DFT results

A (100)-oriented surface of zirconium palladium hydride (Zr2PdH2) (space group I4/mmm) (slab thickness = 4.7 Å) was studied in HSE06, where its near-Fermi-level density of states (DOS, window half-width ≈ 0.2 eV) equals 0.445 states/eV per atom. Within MS-B86bl, a (101)-oriented surface of RhPd5 intermetallic (space group P4/mmm) (slab thickness = 8.0 Å) is found to have a near-Fermi-level density of states (DOS, window half-width ≈ 0.2 eV) of 2.047 states/eV per atom. Within HISS+SOC, a (110)-oriented surface of ScTiIrNi intermetallic (space group F-43m) (slab thickness = 8.8 Å) is found to have a near-Fermi-level density of states (DOS, window half-width ≈ 0.2 eV) of 0.484 states/eV per atom. Within LDA, a (001)-oriented surface of vanadium boride (VB3) (space group C2/m) (slab thickness = 16.5 Å) is found to have a near-Fermi-level density of states (DOS, window half-width ≈ 0.2 eV) of 0.380 states/eV per atom. A (10-10)-oriented surface of magnesium yttrium sulfide (MgY2S3) (space group P-3m1) (slab thickness = 9.8 Å) was studied in r2SCAN (remark: doubtful), where its near-Fermi-level density of states (DOS, window half-width ≈ 0.2 eV) equals 0.426 states/eV per atom. Ba2Ag6In (space group P-3m1) was studied in HSE06, where its near-Fermi-level density of states (DOS, window half-width ≈ 0.2 eV) equals 0.365 states/eV per atom. A (100)-oriented surface of Nb6WRh intermetallic (space group I4/mmm) (slab thickness = 9.1 Å) was studied in PBEsol, where its near-Fermi-level density of states (DOS, window half-width ≈ 0.2 eV) equals 0.981 states/eV per atom. Within HSE06, Ta4Al2CN (space group P-3m1) is found to have a near-Fermi-level density of states (DOS, window half-width ≈ 0.2 eV) of 0.219 states/eV per atom. A (10-10)-oriented surface of Sc2ZnAl3 intermetallic (space group P6_3/mmc) (slab thickness = 4.6 Å) was studied in SG4 (remark: doubtful), where its near-Fermi-level density of states (DOS, window half-width ≈ 0.2 eV) equals 0.967 states/eV per atom. Within SCAN+rVV10, the (10-11) surface of IrRh2In4 (space group R-3m) (3.8 Å film) is found to have a near-Fermi-level density of states (DOS, window half-width ≈ 0.2 eV) of 0.614 states/eV per atom. Within r²SCAN+rVV10, a (110)-oriented surface of Ta2MnFe intermetallic (space group Fm-3m) (slab thickness = 6.4 Å) is found to have a near-Fermi-level density of states (DOS, window half-width ≈ 0.2 eV) of 0.851 states/eV per atom, a spin polarization near the Fermi level of -4.22 % and a largest on-site spin moment of 3.085 μB. Within r2SCAN, a (100)-oriented surface of Ti2Al3 intermetallic (space group I4/mmm) (slab thickness = 8.3 Å) is found to have a near-Fermi-level density of states (DOS, window half-width ≈ 0.2 eV) of 0.718 states/eV per atom. A (10-11)-oriented surface of Cu4Al intermetallic (space group P-3m1) (slab thickness = 9.0 Å) was studied in HSE06, where its near-Fermi-level density of states (DOS, window half-width ≈ 0.2 eV) equals 0.269 states/eV per atom. A (100)-oriented surface of scandium aluminum silicide (Sc2AlSi2) (space group P4/mbm) (slab thickness = 9.8 Å) was studied in BLYP (remark: doubtful), where its near-Fermi-level density of states (DOS, window half-width ≈ 0.2 eV) equals 0.632 states/eV per atom. Within HSE06, the (001) surface of Ti2TaCo3 (space group Imma) (17.6 Å film) is found to have a near-Fermi-level density of states (DOS, window half-width ≈ 0.2 eV) of 0.362 states/eV per atom. Within SG4, a (10-11)-oriented surface of RuIr3 intermetallic (space group P6_3/mmc) (slab thickness = 9.6 Å) is found to have a near-Fermi-level density of states (DOS, window half-width ≈ 0.2 eV) of 1.190 states/eV per atom.